formula	symmetry	case	theory	remark	result	experiment
K$_2$CuMoF$_6$	P2$_1$/c	-	r2SCAN+U	the magnetic order is undecided	maximum on-site magnetic moment 1.74 Bohr magnetons; saturation magnetization 0.23 T; energetic preference for ferromagnetism over the lowest-lying alternative ordering 0.0 meV per magnetic atom	-
Ba$_2$Zn$_2$GaGe	Pmmn	-	r²SCAN	-	density 5.36 g/cm^3; energy of cohesion 2.77 eV per atom; total density of states (TDOS) at E$_F$ 0.548 per eV per atom	-
Ca$_2$PtO$_4$	Pbam	-	r²SCAN	-	atomic volume 13 Å3/atom	-
RaCdBr$_4$	I4$_1$/a	-	r2SCAN+rVV10	-	atomic volume 36 Å3/atom	-
KCrS$_2$	Fd-3m	-	GGA-PBE	-	calculated smallest valence-to-conduction band separation at the same k-point 1.09 eV	-
K$_3$BeAlS$_4$	C2	-	GGA-PBE	-	atomic volume 25 Å3/atom	-
HgI$_2$	C2/m	-	HSE06	-	calculated E$_g$ 2.9 eV	HgI2 (tetragonal, P42/nmc): band gap 2.15 eV
Na$_4$ClF$_5$	R-3m	-	r2SCAN+rVV10	-	magnetic moment 0.0 μB/atom	-
Ba2PtSi3	P6/mmm	-	GGA-PBE	-	density 5.97 g/cm^3; energy of cohesion 4.51 eV per atom; total density of states (TDOS) at E$_F$ 0.45 per eV per atom	-
Li$_3$Ni$_2$RuO$_6$	C2/m	double counting: following, kelvin: 600	PBEsol+DMFT at 600 K, paramagnetic	-	calculated energy gap of the paramagnetic state from dynamical mean-field theory 1.7 eV; maximum persistent local magnetic moment along one axis in the paramagnetic state (DMFT) 2.6 Bohr magnetons; largest equal-time local moment along one axis in DMFT 2.82 Bohr magnetons	-
SrAlSn	P-6m2	-	r²SCAN	-	density 4.41 g/cm^3; energy relative to competing phases 21 meV per atom; energy of cohesion 3.39 eV per atom; total density of states (TDOS) at E$_F$ 0.36 per eV per atom	-
Li$_2$CuTaSe$_4$	Pma2	-	HSE06	-	calculated E$_g$ 2.8 eV	-
Na$_4$CuF$_5$	R-3m	-	GGA-PBEsol	-	density 3.18 g/cm^3	-
CaAl$_2$	P6/mmm	-	r²SCAN	-	density 2.28 g/cm^3; energy of cohesion 3.37 eV per atom; total density of states (TDOS) at E$_F$ 0.41 per eV per atom	CaAl2 (Fd-3m): density 2.405 g/cm³ (X-ray density)
half-Heusler LiAlSi	-	-	r2SCAN+rVV10	-	density 2.00 g/cm^3; energy relative to competing phases -96 meV per atom; energy of cohesion 3.64 eV per atom	-
ScTc$_2$As	Cmcm	-	r²SCAN	-	magnetic moment 0.0 μB/atom	-
Ba$_2$Mg$_{14}$Cd$_3$	R-3m	-	r²SCAN	-	density 3.25 g/cm^3; energy of cohesion 1.78 eV per atom; total density of states (TDOS) at E$_F$ 0.47 per eV per atom	-
SrSnN2	I-42d	-	r²SCAN	-	density 5.72 g/cm^3; energy relative to competing phases 0 meV per atom; energy of cohesion 4.15 eV per atom	-
Ba3AuBiI2	P4/mmm	-	HSE06	-	formation energy from the elements -1.3 eV per atom	-
CsAg$_3$TiS$_4$	P-43m	-	r²SCAN	-	optical permittivity ε$_{opt}$ 4.73	-
LiTaO2F2	I-4m2	-	r2SCAN+rVV10	-	calculated E$_g$ 3.0 eV	-
perovskite KNiF$_3$	-	-	r2SCAN+rVV10	-	energy relative to competing phases -27 meV per atom	-
TmAgTe2	P2/m	-	r2SCAN+rVV10	-	formation energy from the elements -1.0 eV per atom	-
Heusler YAu2In	Fm-3m	-	r²SCAN	-	formation energy from the elements -0.8 eV per atom	-